Simulation summary

We ran DFT-PBEsol on Cd2Hg4Se5S (Cm) and found that its formation energy is -0.33 eV per atom.

When InRhPdZn (F-43m) is calculated with WC, the formation energy is -0.45 eV per atom.

When AgInSb (P4/nmm) is calculated with rSCAN, the formation energy is 0.07 eV per atom.

When Ti2V2Ru (R-3m) is calculated with DFT-HSE06, the formation energy is -0.25 eV per atom.

We ran BEEF-vdW on BiSbO4 (P1) and found that its formation energy is -1.24 eV per atom.

We ran PET-OMAD-S (machine-learned potential) on SrPtCu4 (P-6m2) and found that its formation energy is -0.22 eV per atom.

When Li2Na2HfTe4 (C222) is calculated with PET-OMat-S (machine-learned potential), the formation energy is -0.77 eV per atom.

When MgBi2ZrO6 (R-3) is calculated with DFT-r2SCAN, the formation energy is -2.27 eV per atom.

We ran vdW-DF3-opt1 on Cs2NaSbSe4 (I-42m) and found that its formation energy is -0.85 eV per atom.

When Ge2STe3 (Cm) is calculated with rev-vdW-DF2, the formation energy is -0.06 eV per atom.

When ScGeNO2 (Imma) is calculated with MACE-MPA-0+D3(BJ) (machine-learned potential), the formation energy is -1.89 eV per atom.

When BaSr3Ag4P2As2 (Cm) is calculated with DFT-r2SCAN, the formation energy is -0.90 eV per atom.